First-principles data

Crystal, Space group, Case, Method, Result
Fe31P, Fm-3m, -, r2SCAN, compression modulus 172 GPa
Ta2O5, Pmmn, -, HSE06, magnetization M 0.00 μB per atom
Bi2Pb2Po2S3, P-3m1, -, optB86b-vdW, crystal density 8.28 g cm⁻³; ΔE vs. competing phases 1 meV/atom
ZrIr2Si, Pnma, "(110) face, slab: large", RPBE, DFT (RPBE) adsorption energy for H* -0.72 eV; RPBE adsorption energy of OH -0.822 eV; RPBE adsorption energy difference ΔE_H − ΔE_OH 0.11 eV
CdAg2SiTe3S, Cm, -, r2SCAN+rVV10, compression modulus 47 GPa
barium disulfide, C2/c, -, perturbation theory for the dielectric response (r2SCAN), clamped-ion dielectric constant ε∞ for polaron modeling 4.71
ZrIrZn, Cmcm, -, r2SCAN, mean atomic volume 17.1 Å³ per atom
AlZnNa2F7 weberite, -, -, r2SCAN, formation enthalpy -3.25 eV atom⁻¹
ZnSrBaTeO6, F-43m, -, r2SCAN, crystal density 6.54 g cm⁻³; ΔE vs. competing phases 24 meV/atom; E_coh 4.66 eV atom⁻¹
Nb2Be17, R-3m, (10-11) surface, r2SCAN, surface energy 2.69 J m⁻²
Sn3Te2Se, P-3m1, -, PBEsol, magnetization M 0.00 μB per atom
BeCdTe2, I-42d, -, r2SCAN, electronic dielectric permittivity εel (r2SCAN meta-GGA) 7.36